Simulation summary

At the GGA-PBE level, the Ru-Rh compound Ru₃Rh [P6̄m2] (-1.5% biaxial strain in the (0001) plane, other dimensions held) shows a mean distance to the nearest neighbour of 2.634 Å, a shortest distance from Rh to its first shell of neighbours of 2.682 Å and a longest distance from Rh to its first shell of neighbours of 2.692 Å.

According to GGA-PBEsol, 4H-Ge (+3% biaxial strain in the (0001) plane, other dimensions held) has a mean distance to the nearest neighbour of 2.494 Å, a shortest distance from Ge to its first shell of neighbours of 2.479 Å and a longest distance from Ge to its first shell of neighbours of 2.518 Å.

According to GGA-PBEsol, BaCo₂CN [Fmmm] (+3% biaxial strain in the (001) plane, other dimensions held) has a mean distance to the nearest neighbour of 2.108 Å, a shortest distance from Ba to its first shell of neighbours of 3.246 Å and a longest distance from Ba to its first shell of neighbours of 3.333 Å.

According to GGA-PBEsol, Pb₄FeRuTa₂O₁₂ [I4/mmm] (-3% uniaxial strain along [100], other dimensions held) has a mean distance to the nearest neighbour of 2.093 Å, a shortest distance from Pb to its first shell of neighbours of 2.628 Å and a longest distance from Pb to its first shell of neighbours of 2.990 Å.

At the GGA-PBEsol level, the scandium vanadium aluminum carbide ScVAlC [P6̄m2] (-3% uniaxial strain along [11-20], other dimensions held) shows a mean distance to the nearest neighbour of 2.255 Å, a shortest distance from V to its first shell of neighbours of 1.999 Å and a longest distance from V to its first shell of neighbours of 2.029 Å.

At the GGA-PBE level, Mn₃TeO₆ [R3̄] (+2% biaxial strain in the (0001) plane, other dimensions held) (remark: not the ground state) shows a mean distance to the nearest neighbour of 2.020 Å, a shortest distance from O to its first shell of neighbours of 1.978 Å and a longest distance from O to its first shell of neighbours of 2.320 Å.

At the GGA-PBEsol level, GaAl3As4 [P-3m1] (-3.6% biaxial strain in the (11-20) plane, other dimensions held) shows a mean distance to the nearest neighbour of 2.553 Å, a shortest distance from As to its first shell of neighbours of 2.545 Å and a longest distance from As to its first shell of neighbours of 2.622 Å.

According to r²SCAN, PtCo3Sn2Si2 [Pm] (on the lattice of PtCo3Ge2Si2) has a mean distance to the nearest neighbour of 2.280 Å and a mean distance from the Sn site to its 8 nearest neighbours of 2.504 Å.

At the r²SCAN level, a sheet of Pt4Tl2Bi3Br3 shows a mean distance to the nearest neighbour of 2.714 Å, a height between the outermost atoms of 3.587 Å, a lattice constant a of 7.646 Å, a lattice constant b of 14.14 Å and a mean distance from the Br site to its 3 nearest neighbours of 2.712 Å.

At the GGA-PBE level, scheelite HfGeO₄ (+2.25% uniaxial strain along [110], other dimensions held) shows a mean distance to the nearest neighbour of 1.863 Å, a shortest distance from Hf to its first shell of neighbours of 2.145 Å and a longest distance from Hf to its first shell of neighbours of 2.298 Å.

According to GGA-PBE, In₈N₇As [Cm] (+2% biaxial strain in the (100) plane, other dimensions held) has a mean distance to the nearest neighbour of 2.235 Å, a shortest distance from As to its first shell of neighbours of 2.555 Å and a longest distance from As to its first shell of neighbours of 2.614 Å.

At the GGA-PBEsol level, YHfCo11 [Imm2] (+3.38% shear strain between [001] and [010]) shows a mean distance to the nearest neighbour of 2.376 Å, a shortest distance from Y to its first shell of neighbours of 2.742 Å and a longest distance from Y to its first shell of neighbours of 3.272 Å.

According to r²SCAN, the indium gallium selenide InGaSe₂ [I222] (+1.5% biaxial strain in the (001) plane, other dimensions held) has a mean distance to the nearest neighbour of 2.688 Å, a shortest distance from Ga to its first shell of neighbours of 2.445 Å and a longest distance from Ga to its first shell of neighbours of 3.499 Å.

At the GGA-PBE level, Tl₂CO [P3m1] (on the lattice of In2CO) shows a mean distance to the nearest neighbour of 2.214 Å and a mean distance from the Tl site to its 4 nearest neighbours of 2.235 Å.

According to rev-vdW-DF2, TiPbS₂Se₂ [P3m1] (on the lattice of TiSnS2Se2) has a mean distance to the nearest neighbour of 2.602 Å and a mean distance from the Pb site to its 6 nearest neighbours of 2.724 Å.

According to GGA-PBEsol, BaSrFeBiO6 [F-43m] (+3.6% biaxial strain in the (001) plane, other dimensions held) (remark: not the ground state) has a mean distance to the nearest neighbour of 2.145 Å, a shortest distance from O to its first shell of neighbours of 1.847 Å and a longest distance from O to its first shell of neighbours of 1.941 Å.

According to rev-vdW-DF2, BaSnCO [P3m1] (on the lattice of PbSnCO) has a mean distance to the nearest neighbour of 2.208 Å and a mean distance from the Ba site to its 3 nearest neighbours of 2.395 Å.

At the GGA-PBEsol level, rhombohedral GeTe (-1.5% biaxial strain in the (11-20) plane, other dimensions held) shows a mean distance to the nearest neighbour of 2.809 Å, a shortest distance from Te to its first shell of neighbours of 2.809 Å and a longest distance from Te to its first shell of neighbours of 3.083 Å.

At the GGA-PBE level, the lead calcium ruthenium oxide PbCaRu₂O₆ [I4̄2m] (-3% uniaxial strain along [100], other dimensions held) shows a mean distance to the nearest neighbour of 2.082 Å, a shortest distance from O to its first shell of neighbours of 1.981 Å and a longest distance from O to its first shell of neighbours of 2.009 Å.

At the LDA level, the hafnium zirconium carbide HfZrC₂ [P4/mmm] (-4.5% uniaxial strain along [100], other dimensions held) shows a mean distance to the nearest neighbour of 2.255 Å, a shortest distance from Hf to its first shell of neighbours of 2.255 Å and a longest distance from Hf to its first shell of neighbours of 2.306 Å.

According to r²SCAN, the tantalum niobium titanium nitride TaNbTiN₃ [Amm2] (on the lattice of TaNbVN3) has a mean distance to the nearest neighbour of 2.170 Å and a mean distance from the Ti site to its 6 nearest neighbours of 2.166 Å.

At the GGA-PBEsol level, ScInYGaN4 [P2/m] (+1.6% uniaxial strain along [100], other dimensions held) shows a mean distance to the nearest neighbour of 2.216 Å, a shortest distance from In to its first shell of neighbours of 2.243 Å and a longest distance from In to its first shell of neighbours of 2.447 Å.

At the GGA-PBE level, the nickel aluminum selenide Ni₂AlSe₂ [I4/mmm] (on the lattice of Ni2TlSe2) shows a mean distance to the nearest neighbour of 2.599 Å and a mean distance from the Al site to its 8 nearest neighbours of 3.403 Å.

At the LDA level, the scandium cobalt germanide Sc₄Co₇Ge₆ [Im3̄m] (+1.6% uniaxial strain along [111], other dimensions held) shows a mean distance to the nearest neighbour of 2.458 Å, a shortest distance from Ge to its first shell of neighbours of 2.376 Å and a longest distance from Ge to its first shell of neighbours of 2.443 Å.

At the GGA-PBEsol level, CoNi₃GeSi₃ [Pm] (+4.5% shear strain between [100] and [010]) shows a mean distance to the nearest neighbour of 2.261 Å, a shortest distance from Si to its first shell of neighbours of 2.244 Å and a longest distance from Si to its first shell of neighbours of 2.692 Å.

At the GGA-PBE level, the gallium aluminum oxide Ga₃AlO₆ [Cm] (+3% biaxial strain in the (001) plane, other dimensions held) shows a mean distance to the nearest neighbour of 1.905 Å, a shortest distance from O to its first shell of neighbours of 1.874 Å and a longest distance from O to its first shell of neighbours of 2.151 Å.

At the GGA-PBEsol level, the magnesium cadmium zinc selenide Mg₂Cd₄ZnSe₇ [R3m] (+3% uniaxial strain along [0001], other dimensions held) shows a mean distance to the nearest neighbour of 2.595 Å, a shortest distance from Zn to its first shell of neighbours of 2.474 Å and a longest distance from Zn to its first shell of neighbours of 2.552 Å.

At the LDA level, Ti [Im3̄m] (remark: doubtful) shows a mean distance to the nearest neighbour of 2.742 Å and a mean distance from the Ti site to its 8 nearest neighbours of 2.742 Å.

According to GGA-PBE, GeSnO₄ [P2₁/c] (+1.6% biaxial strain in the (001) plane, other dimensions held) has a mean distance to the nearest neighbour of 1.946 Å, a shortest distance from Sn to its first shell of neighbours of 2.066 Å and a longest distance from Sn to its first shell of neighbours of 2.111 Å.

At the GGA-PBEsol level, an atomically thin sheet of GeSb₂Te₄ (-0.75% biaxial strain in its plane) shows a mean distance to the nearest neighbour of 2.943 Å, a height between the outermost atoms of 11.01 Å, a shortest distance from Ge to its first shell of neighbours of 2.788 Å and a longest distance from Ge to its first shell of neighbours of 2.788 Å.

According to GGA-PBEsol, tetragonal HfO₂ (-3% biaxial strain in the (001) plane, other dimensions held) has a mean distance to the nearest neighbour of 2.032 Å, a shortest distance from O to its first shell of neighbours of 2.032 Å and a longest distance from O to its first shell of neighbours of 2.032 Å.

According to GGA-PBEsol, Pt₂Ni₂SiGe₃ [Pm] (+2.25% shear strain between [001] and [010]) has a mean distance to the nearest neighbour of 2.375 Å, a shortest distance from Ni to its first shell of neighbours of 2.337 Å and a longest distance from Ni to its first shell of neighbours of 3.053 Å.